LaGa<sub>2</sub>Ge<sub>2</sub> (P-3m1) was studied in DFT-r2SCAN, where its cell volume per atom equals 22.8 Å^3/atom.
ScZrSi (P4/nmm) was studied in DFT-r2SCAN, where its cell volume per atom equals 20.5 Å^3/atom.
Sc<sub>4</sub>AsSe<sub>4</sub> (I4/m) was studied in DFT-PBEsol, where its cell volume per atom equals 21.5 Å^3/atom.
Tl<sub>2</sub>Se<sub>5</sub> (C2/m) was studied in DFT-r2SCAN, where its cell volume per atom equals 28.7 Å^3/atom.
ScTeI (Pmmn) was studied in r2SCAN+D3(BJ), where its cell volume per atom equals 33.7 Å^3/atom.
TaGe (F-43m) was studied in vdW-DF, where its cell volume per atom equals 25.9 Å^3/atom.
L10 CoNi was studied in DFT-PBEsol, where its cell volume per atom equals 10.4 Å^3/atom.
Within DFT-PBEsol, Fr<sub>2</sub>NaAsBr<sub>6</sub> (Fm-3m) is found to have a cell volume per atom of 33.8 Å^3/atom.